Calculated properties

monoclinic Pb$_3$Si$_3$Sb$_8$ [Pm, No. 6] by DFT-PBE → heat of formation 0.22 eV per atom
monoclinic In$_5$Cu$_3$ [Pm, No. 6], -1% biaxial strain parallel to (001) by PET-OMat-S (machine-learned potential) → strain energy 0.746 meV atom⁻¹, direction-averaged in-plane stress σ$_{ip}$ (positive for tension) -0.580 GPa
Ge5Si3 [P3m1], at 6 GPa by PET-MAD-S 1.6 (machine-learned potential) (remark: without LO-TO splitting) → maximum zone-center phonon frequency (no LO-TO splitting) 517 cm⁻¹
wurtzite MgO [P6$_3$mc, No. 186] by DFT-PBEsol → lattice parameter a 3.302 Å, c-axis lattice parameter 5.019 Å, mass density 2.824 g cm⁻³, average nearest-neighbor distance 1.975 Å; vs measured: MgO (magnesia, Fm-3m): density = 3.58 g/cm³
hexagonal ScB$_7$N$_8$ [P$\bar{6}$m2, No. 187] by DFT (LDA) → calculated bandgap 0.00 eV
tetragonal Bi$_4$P [I4/mmm, No. 139] by PBE+D3 → min. optical phonon freq. at Γ (imag. as negative) 26.56 cm⁻¹
SnSSe, atomically thin sheet, +3% in-plane biaxial strain by HSE06@PBE → calculated minimum direct energy gap 1.801 eV
PbGe3SeSTe2 [Pm] by PET-OMat-S (machine-learned potential) → heat of formation -0.22 eV per atom
tetragonal WMoCaBaO$_8$ [I$\bar{4}$, No. 82] by PET-OMAD-S (machine-learned potential) → cell volume per atom 14.7 A^3/atom
rhombohedral Ti$_2$Zr$_2$CN$_3$ [R$\bar{3}$m, No. 166], +1.5% biaxial strain parallel to (0001), zero out-of-plane strain by TPSS → density of states within about 0.2 eV of the Fermi energy 0.353 states/eV per atom
SnZrSe$_4$, atomically thin sheet, uniaxially strained by +1% along a shortest lattice vector, transverse dimensions unchanged by WC → electron work function 5.99 eV
γ-Nb4N3 [I4/mmm], at 4 GPa by DFT (r2SCAN) → lattice parameter a 4.376 Å, c-axis lattice parameter 8.579 Å, mass density 8.364 g cm⁻³, average nearest-neighbor distance 2.164 Å, average first-shell bond length around the Nb site 2.184 Å; vs measured: Nb4N3 (γ, I4/mmm) at ambient pressure: a = 4.386, c = 8.683 Å; NbN0.75 (alloy, tetragonal, I4/mmm) at ambient pressure: density = 8.32 g/cm³ (300 K, 42.9 at.% N)